{"compound": "Sc3Te2S2", "space_group": "C2/m", "method": "PET-OMat-S (machine-learned potential)", "lowest optical phonon at the zone centre (negative if imaginary) [cm⁻¹]": 65.79}
{"compound": "hexagonal Al5V", "space_group": "P6322, No. 182", "method": "MACE-MPA-0 (machine-learned potential)", "lowest optical phonon at the zone centre (negative if imaginary) [cm⁻¹]": 127.3}
{"compound": "tetragonal Co2Nb2Rh", "space_group": "P4/mbm, No. 127", "method": "SevenNet-0 (machine-learned potential)", "lowest optical phonon at the zone centre (negative if imaginary) [cm⁻¹]": 78.25}
{"compound": "hexagonal PtSrZn", "space_group": "P63/mmc, No. 194", "method": "PET-OMat-S (machine-learned potential)", "lowest optical phonon at the zone centre (negative if imaginary) [cm⁻¹]": 51.35}
{"compound": "rhombohedral InScTe2", "space_group": "R-3m, No. 166", "method": "r2SCAN", "lowest optical phonon at the zone centre (negative if imaginary) [cm⁻¹]": 48.92}
{"compound": "Ti4VBi2", "space_group": "I4/mcm", "method": "PBEsol", "lowest optical phonon at the zone centre (negative if imaginary) [cm⁻¹]": 64.33}
{"compound": "orthorhombic HgSe2Tl2", "space_group": "Pbam, No. 55", "method": "PBEsol", "lowest optical phonon at the zone centre (negative if imaginary) [cm⁻¹]": 15.84}
{"compound": "KCdSbCl6", "space_group": "P312", "method": "PBEsol", "lowest optical phonon at the zone centre (negative if imaginary) [cm⁻¹]": 29.76}
{"compound": "rhombohedral AgMg4PdPt2", "space_group": "R-3m, No. 166", "method": "PBEsol", "lowest optical phonon at the zone centre (negative if imaginary) [cm⁻¹]": 70.10}
{"compound": "orthorhombic ordered Sc0.6Ga0.2Al0.2N", "space_group": "Imm2, No. 44", "method": "PBEsol", "lowest optical phonon at the zone centre (negative if imaginary) [cm⁻¹]": 81.64}
{"compound": "Nb2WSi2", "space_group": "P4/mbm", "method": "PBEsol", "lowest optical phonon at the zone centre (negative if imaginary) [cm⁻¹]": 111.3}
{"compound": "rhombohedral AsBa3", "space_group": "R-3m, No. 166", "method": "PBEsol", "lowest optical phonon at the zone centre (negative if imaginary) [cm⁻¹]": 13.46}
{"compound": "hexagonal CuGe2Mg3Sc3", "space_group": "P-62m, No. 189", "method": "PET-OMAD-S (machine-learned potential)", "lowest optical phonon at the zone centre (negative if imaginary) [cm⁻¹]": 134.6}
{"compound": "tetragonal CoMoRh2", "space_group": "I4/mmm, No. 139", "method": "PET-OMat-S (machine-learned potential)", "lowest optical phonon at the zone centre (negative if imaginary) [cm⁻¹]": 141.0}
{"compound": "Hf2TiNbN4", "space_group": "I-4m2", "method": "MACE-MPA-0 (machine-learned potential)", "lowest optical phonon at the zone centre (negative if imaginary) [cm⁻¹]": 83.94}
{"compound": "tetragonal Au8Pd", "space_group": "I4/mmm, No. 139", "method": "EAM (force field)", "lowest optical phonon at the zone centre (negative if imaginary) [cm⁻¹]": 65.71}
{"compound": "rhombohedral CoNi3Pd", "space_group": "R3m, No. 160", "method": "PBEsol", "lowest optical phonon at the zone centre (negative if imaginary) [cm⁻¹]": 74.16}
{"compound": "ZnRe2O8", "space_group": "P-3m1", "method": "SevenNet-l3i5+D3(BJ) (machine-learned potential)", "lowest optical phonon at the zone centre (negative if imaginary) [cm⁻¹]": -30.26}
{"compound": "hexagonal BaO3Pd", "space_group": "P63mc, No. 186", "method": "PBEsol", "lowest optical phonon at the zone centre (negative if imaginary) [cm⁻¹]": 82.32}
{"compound": "hexagonal GeHfTi", "space_group": "P-62m, No. 189", "method": "PBEsol", "lowest optical phonon at the zone centre (negative if imaginary) [cm⁻¹]": 108.1}
{"compound": "monoclinic CdGe2Na6", "space_group": "C2/m, No. 12", "method": "PET-OMat-S (machine-learned potential)", "lowest optical phonon at the zone centre (negative if imaginary) [cm⁻¹]": 53.93}
{"compound": "tetragonal AuIn2Ni2", "space_group": "P4/mbm, No. 127", "method": "PBEsol", "lowest optical phonon at the zone centre (negative if imaginary) [cm⁻¹]": 39.04}
{"compound": "CsSrBiBr6", "space_group": "P312", "method": "r2SCAN", "lowest optical phonon at the zone centre (negative if imaginary) [cm⁻¹]": 13.75}
{"compound": "rhombohedral AgAl3Cu3", "space_group": "R3m, No. 160", "method": "PET-MAD-S 1.6 (machine-learned potential)", "lowest optical phonon at the zone centre (negative if imaginary) [cm⁻¹]": 53.03}
{"compound": "AgHg2AlS4", "space_group": "I-42m", "method": "PET-OMat-S (machine-learned potential)", "lowest optical phonon at the zone centre (negative if imaginary) [cm⁻¹]": 29.38}
{"compound": "Hf2TiTe6", "space_group": "R-3", "method": "rVV10", "lowest optical phonon at the zone centre (negative if imaginary) [cm⁻¹]": 56.80}
{"compound": "Ca3Pd2Au7", "space_group": "C2/m", "method": "PET-MAD-S 1.6 (machine-learned potential)", "lowest optical phonon at the zone centre (negative if imaginary) [cm⁻¹]": 39.55}
{"compound": "trigonal BaMnP2S8", "space_group": "P-3, No. 147", "method": "MACE-MPA-0 (machine-learned potential)", "lowest optical phonon at the zone centre (negative if imaginary) [cm⁻¹]": 55.24}
{"compound": "La2WN4", "space_group": "Fddd", "method": "PET-MAD-S 1.6+D3(BJ) (machine-learned potential)", "lowest optical phonon at the zone centre (negative if imaginary) [cm⁻¹]": 57.00}
{"compound": "Au3Sn2Ge2", "space_group": "C2/m", "method": "PET-OMat-S (machine-learned potential)", "lowest optical phonon at the zone centre (negative if imaginary) [cm⁻¹]": 28.32}
{"compound": "Cd2Zn2Se3Te", "space_group": "R3m", "method": "SevenNet-0 (machine-learned potential)", "lowest optical phonon at the zone centre (negative if imaginary) [cm⁻¹]": 29.10}
{"compound": "orthorhombic AuPd6Zn2", "space_group": "Fmmm, No. 69", "method": "PBEsol", "lowest optical phonon at the zone centre (negative if imaginary) [cm⁻¹]": 85.30}